Simulation summary

[GW (G0W0 from r²SCAN)] Ti(SeO3)2 in P21/c: calculated Eg = 4.60 eV
[DFT-r2SCAN] B6IrY2 in Pbam: ⟨q_Bader⟩(Y) = 1.72 e, ⟨q_Bader⟩(Ir) = -0.43 e, ⟨q_Bader⟩(B) = -0.50 e